formula	space group	theory	average volume per atom [Å³ per atom]
barium cuprate	P4/mmm, no. 123	r²SCAN+U	15.1